DFT results

Co2RhSb3 (P-6m2) | r2SCAN+rVV10 | largest atomic moment: 0.73 μB | magnetisation: 0.00 T | size of the spin polarisation at Fermi level: 0.00 % | lead of parallel spins over the best other order: -9 meV per magnetic atom
HfTa3WB5O20 (I41md) | HSE06 hybrid DFT | density: 8.02 g/cm³ | energy above competing phases: 31 meV/atom
AlLi₃MnMo₂NiO₈ (C222, No. 21) | r2SCAN+U | density: 5.21 g/cm³ | energy above competing phases: 61 meV/atom
Bi₆NaZn (R3m, No. 160) | r2SCAN meta-GGA | magnetic moment: 0.00 μB per atom
Ag2ZnIn (Pmmn) | r2SCAN+rVV10 | shear modulus: 31 GPa | Young's modulus: 83 GPa
AuBiSe₂ (C2/m, No. 12) | HSE06 hybrid DFT | calculated band gap: 0.00 eV
ZnMoN2 (R3m) | r2SCAN meta-GGA | calculated gap's slope with the logarithm of the volume: -2.50 eV | gap's slope with pressure: 9.7 meV per GPa | calculated least direct gap's slope with the logarithm of the volume: -2.10 eV
Nb₅Sn₃ (I4/mcm, No. 140) | the RPA on formation and cohesion (on r2SCAN's orbitals) | cohesive energy by the RPA: 5.86 eV per atom
RhSCl (R-3m) | HSE06 hybrid DFT | calculated least direct gap: 2.60 eV
Cu4O (C2/m) | r2SCAN meta-GGA | density: 7.37 g/cm³ | energy above competing phases: 39 meV/atom | cohesive energy: 3.95 eV/atom | states at Fermi level: 0.13 per eV per atom
Ba2HfReN5 (Pnma) | r2SCAN meta-GGA | calculated band gap: 1.39 eV
O₃Ru (Pnma, No. 62) | r2SCAN+rVV10 | magnetic moment: 0.00 μB per atom
RhW₂Zn (P4/mmm, No. 123) | r2SCAN meta-GGA | density: 15.07 g/cm³ | energy above competing phases: 56 meV/atom | cohesive energy: 5.90 eV/atom | states at Fermi level: 0.41 per eV per atom
Mn₄Nb₄P₄Ta(1 0 0) (I4/m, No. 87) | r2SCAN meta-GGA | work function: 4.18 eV
Na2MgF4 (I4/mmm) | r2SCAN+rVV10 | volume: 12.2 Å³ per atom
FeSe₃Sn (Cccm, No. 66) | r2SCAN+rVV10 | magnetic moment: 0.00 μB per atom
HfInTe₅Y (P3m1, No. 156) | r2SCAN+rVV10 | magnetic moment: 0.00 μB per atom
Pt₉Si (Cmcm, No. 63) | r2SCAN meta-GGA | formation energy: -0.23 eV per atom
F₇PtTi (C2/c, No. 15) | HSE06+D3 | calculated least direct gap: 2.73 eV | density: 5.14 g/cm³
AlNi₂Sc (Fm3̄m, No. 225) | r2SCAN meta-GGA | density: 5.81 g/cm³ | energy above competing phases: -2 meV/atom | cohesive energy: 4.84 eV/atom | states at Fermi level: 0.54 per eV per atom
BiLa₂S₅ (P1̄, No. 2) | r2SCAN+rVV10 | calculated band gap: 0.79 eV
Sr2Ge2Si (Cmmm) | r2SCAN meta-GGA | volume: 27.9 Å³ per atom
Mn₃NRh (Amm2, No. 38) | r2SCAN meta-GGA | shear modulus: 88 GPa | Young's modulus: 217 GPa
Al₂Mn₃Si₄ (Cmcm, No. 63), double counting: fixed, bands: pbesol, kelvin: 600 | PBEsol+DMFT at 600 K with a fixed double counting | magnetic ions' share of the states at the poorer edge of the gap by DMFT, taken as 0 if there is no gap or a wide band sets it: 0.00 %
InNbO₃ (C2/m, No. 12) | r2SCAN meta-GGA | formation energy: -2.30 eV per atom
S (Pnnm), (012) surface | r2SCAN+D4 | surface energy: 0.12 J/m²
Al₂CuO₆Sb (P1̄, No. 2) | r2SCAN+rVV10 | volume: 10.0 Å³ per atom
Fe₄N (I4/mmm, No. 139) | DFT (PBEsol) | density: 7.90 g/cm³ | energy above competing phases: 44 meV/atom | states at Fermi level: 1.00 per eV per atom; vs measured: Fe4N (roaldite, γ', Pm-3m): density 7.21 g/cm³
O₇PdS₂ (I4/m, No. 87) | vdW-DF-cx | formation energy: -1.02 eV per atom
ThFe4Ni8 (I4/mmm) | r2SCAN meta-GGA | largest atomic moment: 2.95 μB | magnetisation: 1.09 T | size of the spin polarisation at Fermi level: 52 % | lead of parallel spins over the best other order: 36 meV per magnetic atom
AgF₄Mg (Cc, No. 9) | r2SCAN meta-GGA | largest atomic moment: 0.56 μB | magnetisation: 0.00 T | lead of parallel spins over the best other order: -16.1 meV per magnetic atom
CrH₄V (P4/mmm, No. 123) | r2SCAN meta-GGA | magnetic moment: 0.00 μB per atom